The reaction SiCl3* + H* → SiCl2* + HCl(g) (elimination from an adsorbed fragment; the group's Cl leaves with the other site's H) at neighbouring atoms of two dimers in one row (Si-SiCl3 and Si-H) on otherwise H-covered Si(001) with a (2×1) reconstruction (2.36 nm² supercell) was studied in HSE06-D3(BJ)//r²SCAN+rVV10 (remark: not checked against measurements; a lower path may exist), where its activation barrier equals 3.30 eV.
The reaction ZnEt* → Zn* + Et* (further dissociation; following ZnEt2 → ZnEt* + Et*; the grafted Zn is bonded to three Ru of the surface) on bare Ru(0001) facet (1.01 nm² supercell) was studied in RPBE//r²SCAN+rVV10 (remark: not checked against measurements), where its activation barrier equals 0.78 eV and its reverse barrier equals 0.21 eV.
Within rev-vdW-DF2//r²SCAN+rVV10, the etch step (*O)3SiF + CH2F2(g) → (*O)2SiF2 + *OCH2F (CH2F2 breaking the Si-O back bond) on hydroxylated α-cristobalite SiO$_{2}$(101) with 4.9 single silanols per nm² (1.63 nm² supercell) (remark: r2SCAN+rVV10 missed its lab check on barriers) is found to have an activation barrier (from the adsorbed state) of 2.58 eV, a transition-state energy (relative to the separated reactants) of 2.24 eV and a reverse barrier of 1.86 eV.
Within RPBE//r²SCAN+rVV10, the reaction C2F3O2* → C2F3O* + O* at a full inhibitor layer of CF3COOH (bound by CF3COOH → C2O2F3* + ½ H2; 6.1 per nm²) on Cu (111), bare (surface cell area 1.48 nm²) (remark: r2SCAN+rVV10 missed its lab check on layers' densities and losses; other bonds change too) is found to have an activation barrier of 2.76 eV.
Within HSE06-D3(BJ)//r²SCAN+rVV10, the reaction H* + H* → H2(g) (recombinative desorption) at neighbouring atoms of two dimers in one row (Si-H and Si-H) on Si$_{0.75}$Ge$_{0.25}$(001)-(2×1) at the Si in-plane lattice parameter (ε = −1.0%), otherwise clean (2.36 nm² supercell) (remark: r2SCAN+rVV10 missed its lab check on barriers; one random arrangement of the alloy) is found to have an activation barrier of 1.90 eV and a reverse barrier (from the adsorbed products) of 0.32 eV.
Within rev-vdW-DF2//r²SCAN+rVV10, the reaction Ge2H6(g) → GeH3* + GeH3* (dissociative adsorption; the two halves go to facing atoms of two dimer rows) at whichever two nearby dimer atoms give the lowest path (bare Ge and bare Ge) on clean Si(001)-2×1, with its top two layers of Ge (2.36 nm² cell) (remark: r2SCAN+rVV10 missed its lab check on barriers) is found to have an activation barrier (from the adsorbed state) of 0.67 eV, a transition-state energy (relative to the separated reactants) of 0.15 eV, a reverse barrier of 1.27 eV and an overall barrier (largest rise from any state to a later one) of 0.67 eV.
The reaction BuNH2 → C4H10N* + H* (by C-H scission, with the H going to the surface's N; BuNH2 = butylamine) on bare (100) face of TiN (surface cell area 1.16 nm²) was studied in r²SCAN+rVV10 (remark: this method missed its lab check on barriers), where its activation barrier (from the adsorbed state) equals 1.36 eV and its transition-state energy (relative to the separated reactants) equals 0.02 eV.
The reaction O-H* + Mo(PhEt)2 → O-Mo(PhEt)(PhEt·H)* (Mo(PhEt)2 = bis(ethylbenzene)molybdenum) at a full inhibitor layer of acetylacetone (enol) (bound by Hacac + OH* → C5H7O2* + H2O; 3.6 per nm²) on non-crystalline Al$_{2}$O$_{3}$ with 7.2 surface OH groups per square nanometer (surface cell area 1.11 nm²) was studied in optB88-vdW//r²SCAN+rVV10 (remark: not checked against measurements; a higher saddle may lie on the way; crowded by its periodic images; one patch of a glass that a learned potential made; the slab has a lower form), where its activation barrier (from the adsorbed state) equals 4.74 eV.
The etch step (*N)2(*NH)Si(NH2) + HF(g) → (*N)2SiF(NH2)···*NH2 (HF adding across the Si-N back bond (to *NH), with a neighbouring group of the surface as the proton's relay) on beta-Si$_{3}$N$_{4}$ (0001) surface bearing 6.0 NH$_{2}$ and 6.0 NH per nm² (1.50 nm² supercell) was studied in ωB97M-V//r²SCAN+rVV10 (remark: r2SCAN+rVV10 missed its lab check on barriers), where its activation barrier (from the adsorbed state) equals 1.29 eV, its transition-state energy (relative to the separated reactants) equals 0.62 eV and its reverse barrier equals 0.27 eV.
Within r²SCAN+rVV10, the reaction B-N + NH3 → B-NH2 + H-N of one molecule with one B-N bond in sp²-bonded amorphous BN (at a typical 1.47 Å bond making B–N–B angles of 110° and 122°, target B bonded to 3 N, leaving N to 3 B) (remark: barely checked against measurements; the glass is a bond-switching model; other bonds change too; probably about 0.2 eV too low, to judge by coupled cluster on molecules; includes the molecule's move from another atom, where it may react more easily; the attacked bond doesn't fully break) is found to have an activation barrier (from the molecule's lowest state beside the bond) of 2.25 eV.
Within RPBE//r²SCAN+rVV10, the reaction Cl* + H* → HCl(g) (recombinative desorption) at neighbouring atoms of two dimers in one row (Si-Cl and Si-H) on H-passivated Si(001)-2×1, except at the reaction site, with a single C atom in the closest non-bonded top-layer site of the same type (2.36 nm² supercell) (remark: r2SCAN+rVV10 missed its lab check on barriers; a lower path may exist) is found to have an activation barrier of 2.72 eV, a reverse barrier (from the adsorbed products) of -0.12 eV and an overall barrier (largest rise from any state to a later one, desorption included) of 2.84 eV.
Within HSE06-D3(BJ)//r²SCAN+rVV10, the reaction ZrCp(NMe2)3 → Zr(C5H5)(NMe2)2* + NMe2* (ZrCp(NMe2)3 = (cyclopentadienyl)tris(dimethylamido)zirconium) on non-crystalline HfO$_{2}$ with 6.7 surface OH groups per square nanometer (surface cell area 1.19 nm²) (remark: r2SCAN+rVV10 missed its lab check on barriers; a lower path may exist; includes a rearrangement of the surface; one patch of a glass that a learned potential made; the saddle may be that of another motion) is found to have an activation barrier (from the adsorbed state) of 1.35 eV.